Simulation summary

Ge2Te5Y2 (space group P-3m1, No. 164), -1% axial strain in the [1-100] direction; rev-vdW-DF2; hole conductivity effective mass (directional harmonic mean): 0.392 m₀; ΔE vs. the undeformed cell: 0.580 meV atom⁻¹; stress along the uniaxial loading direction (positive for tension): -0.593 GPa
Ba2LaNbO6 (space group C2/m, No. 12); PW91 (remark: doubtful); hole conductivity effective mass (directional harmonic mean): 1.596 m₀
In4TeSeS2, sheet, +1% uniaxial strain in its plane, at right angles to a shortest lattice vector; DFT (PBE); hole conductivity effective mass (directional harmonic mean): 0.283 m₀; ΔE vs. the undeformed cell: 0.297 meV atom⁻¹; 2D uniaxial stress σ (positive in tension): 0.452 N/m
ordered Ge0.125Si0.875 (space group R3m, No. 160), +1% biaxial strain parallel to (0001); DFT-LDA; hole conductivity effective mass (directional harmonic mean): 0.210 m₀; ΔE vs. the undeformed cell: 2.841 meV atom⁻¹; mean in-plane stress σ∥ (positive = tensile): 2.179 GPa
Bi2In4SeTe8 (space group Cm, No. 8); r²SCAN+rVV10 (remark: doubtful: the gap is so narrow that the bands may be inverted); hole conductivity effective mass (directional harmonic mean): 0.696 m₀
BaHfO6SrTi (space group P4/nmm, No. 129), -0.75% biaxial strain parallel to (001); DFT (r2SCAN) (remark: doubtful); hole conductivity effective mass (directional harmonic mean): 1.373 m₀
HfO6SnSr2 (space group Fm-3m, No. 225); DFT (r2SCAN) (remark: doubtful); hole conductivity effective mass (directional harmonic mean): 1.218 m₀
ordered Ga0.4Al0.6Sb (space group I-4m2, No. 119), 6 GPa; DFT (PBE); hole conductivity effective mass (directional harmonic mean): 0.166 m₀
Mo4S3Te5 (space group Cm), -3.6% uniaxial strain along [010]; rVV10; hole conductivity effective mass (directional harmonic mean): 1.242 m₀; ΔE vs. the undeformed cell: 14.08 meV atom⁻¹; stress along the uniaxial loading direction (positive for tension): -5.454 GPa
CrO3 (space group Ama2), +3% uniaxial strain along [100]; r²SCAN+D3(BJ) (remark: doubtful); hole conductivity effective mass (directional harmonic mean): 2.120 m₀
InAlN2 (space group P-6m2), at 8 GPa; SCAN; hole conductivity effective mass (directional harmonic mean): 0.589 m₀
h-O3W (space group P6/mmm, No. 191), +1% axial strain in the [1-100] direction; RPBE (remark: doubtful); hole conductivity effective mass (directional harmonic mean): 1.833 m₀
Ga3In9S5Se6Te (space group P31m, No. 157); PBE+D3(BJ); hole conductivity effective mass (directional harmonic mean): 0.208 m₀
ordered Sn0.75Si0.25O2 (space group Immm, No. 71), +2.25% biaxial strain parallel to (001); revPBE; hole conductivity effective mass (directional harmonic mean): 1.518 m₀
Sr2BiNbO6 (space group Pmm2); DFT (r2SCAN) (remark: doubtful); hole conductivity effective mass (directional harmonic mean): 1.123 m₀
BeCd4Te8Zn3 (space group Pm, No. 6), (100)-plane biaxial strain: +2%, cell clamped out of plane; PBE+D3(BJ); hole conductivity effective mass (directional harmonic mean): 0.263 m₀
ordered InSe0.25S0.75 (space group Pm, No. 6), +2.4% shear, axes [001] and [010]; WC; hole conductivity effective mass (directional harmonic mean): 0.304 m₀
Ag2La2O10Zr3 (space group I4/mmm, No. 139); PBE+U (remark: doubtful); hole conductivity effective mass (directional harmonic mean): 2.079 m₀
GeMg2N4Si (space group Pc, No. 7); DFT-LDA; hole conductivity effective mass (directional harmonic mean): 1.610 m₀
K3SbTe4 (space group R3c), -0.8% uniaxial strain along [11-20]; DFT (PBE); hole conductivity effective mass (directional harmonic mean): 0.936 m₀; ΔE vs. the undeformed cell: 0.034 meV atom⁻¹; stress along the uniaxial loading direction (positive for tension): -0.029 GPa
Zr2TiSiO8 (space group I-4m2); DFT (r2SCAN); hole conductivity effective mass (directional harmonic mean): 4.308 m₀
Cl6Na2Sn (space group Fm-3m, No. 225); DFT (PBEsol) (remark: doubtful); hole conductivity effective mass (directional harmonic mean): 1.292 m₀
anhydrite (CaO4S) (space group Cmcm, No. 63), -2.4% biaxial strain parallel to (001); DFT (PBEsol); hole conductivity effective mass (directional harmonic mean): 3.150 m₀; ΔE vs. the undeformed cell: 9.254 meV atom⁻¹; mean in-plane stress σ∥ (positive = tensile): -4.704 GPa
CdZnSi2O6 (space group R3); PBE+D3(BJ) (remark: doubtful); hole conductivity effective mass (directional harmonic mean): 2.132 m₀